Q: What does DFT (r2SCAN) give for CuWO<sub>3</sub>F<sub>2</sub>(010) surface (P2<sub>1</sub>/m, No. 11) (a half layer of Cu termination above OF)?
A: The energy separation of unfilled surface states below the conduction-band bottom is 0.60 eV and the mean in-plane tensile surface stress is -1.0 N/m.

Q: What does r2SCAN+U give for ZnNiO<sub>2</sub>(10-14) surface (R-3m, No. 166) (ZnNiO<sub>2</sub> termination above ZnNiO<sub>2</sub>)?
A: The energy separation of unfilled surface states below the conduction-band bottom is 0.19 eV and the mean in-plane tensile surface stress is 3.9 N/m.

Q: What does r2SCAN+rVV10 give for the (110) surface of Al2SnTe (I-42d) (ending in Al2SnTe over Al2SnTe)?
A: The energy separation of unfilled surface states below the conduction-band bottom is 0.60 eV and the mean in-plane tensile surface stress is 0.7 N/m.

Task: estimate the r2SCAN+rVV10 result for the (010) surface of Cu2SiTe3 (Cc) (ending in CuSiTe2 over Cu2Te2).
Answer: energy separation of unfilled surface states below the conduction-band bottom 0.19 eV and mean in-plane tensile surface stress 0.7 N/m

Q: What does r2SCAN+rVV10 give for Ga<sub>2</sub>SnTe(001) surface (I-42d, No. 122) (a half layer of Ga termination above SnTe)?
A: The energy separation of unfilled surface states below the conduction-band bottom is 0.13 eV and the mean in-plane tensile surface stress is 0.4 N/m.

Q: What does DFT (r2SCAN) give for Ca<sub>2</sub>NbN<sub>3</sub>(110) surface (C2/c, No. 15) (Ca termination above N and Ca)?
A: The energy separation of unfilled surface states below the conduction-band bottom is 0.23 eV and the mean in-plane tensile surface stress is 0.8 N/m.

Task: estimate the DFT (r2SCAN) result for the (010) surface of SrAl2S4 (Cccm) (ending in half a plane of Sr over S).
Answer: energy separation of unfilled surface states below the conduction-band bottom 0.45 eV and mean in-plane tensile surface stress -0.2 N/m

Q: What does DFT (r2SCAN) give for monoclinic InTaO<sub>4</sub>(010) surface (2 O termination above In)?
A: The energy separation of unfilled surface states below the conduction-band bottom is 0.53 eV and the mean in-plane tensile surface stress is 1.8 N/m.

Q: What does DFT (r2SCAN) give for the (113) surface of Ba3Sc2O5S (P4/mmm) (ending in half a plane of Sc2S over 2 O)?
A: The energy separation of unfilled surface states below the conduction-band bottom is 1.46 eV and the mean in-plane tensile surface stress is -0.3 N/m.

Q: What does DFT (r2SCAN) give for NaMoSbO<sub>5</sub>(110) surface (P2<sub>1</sub>/c, No. 14) (O termination above O, O, Mo and MoSbO)?
A: The energy separation of unfilled surface states below the conduction-band bottom is 0.22 eV and the mean in-plane tensile surface stress is 0.0 N/m.

Task: estimate the DFT (r2SCAN) result for alpha-Cu<sub>3</sub>V<sub>2</sub>O<sub>8</sub>(001) surface (P-1, No. 2) (O termination above O and Cu).
Answer: energy separation of unfilled surface states below the conduction-band bottom 0.40 eV and mean in-plane tensile surface stress 1.0 N/m

Q: What does DFT (r2SCAN) give for Ba<sub>2</sub>SrIrO<sub>6</sub>(001) surface (C2/m, No. 12) (a half layer of Sr termination above O)?
A: The energy separation of unfilled surface states below the conduction-band bottom is 0.15 eV and the mean in-plane tensile surface stress is 1.3 N/m.

Q: What does DFT (r2SCAN) give for scheelite-type YTaO<sub>4</sub>(101) surface (O termination above Y)?
A: The energy separation of unfilled surface states below the conduction-band bottom is 0.29 eV and the mean in-plane tensile surface stress is 3.0 N/m.

Q: What does r2SCAN+rVV10 give for GaAlSb<sub>2</sub>(110) surface (I-42d, No. 122) (GaAlSb<sub>2</sub> termination above GaAlSb<sub>2</sub>)?
A: The energy separation of unfilled surface states below the conduction-band bottom is 0.30 eV and the mean in-plane tensile surface stress is 0.5 N/m.

Task: estimate the DFT (r2SCAN) result for CuTaS<sub>3</sub>(102) surface (Pnma, No. 62) (Cu termination above S, S, S, Ta, Ta, S and Cu).
Answer: energy separation of unfilled surface states below the conduction-band bottom 0.48 eV and mean in-plane tensile surface stress 0.2 N/m

Task: estimate the DFT (r2SCAN) result for chalcopyrite BeGeAs<sub>2</sub>(110) surface (As termination above BeGe).
Answer: energy separation of unfilled surface states below the conduction-band bottom 0.47 eV and mean in-plane tensile surface stress 0.6 N/m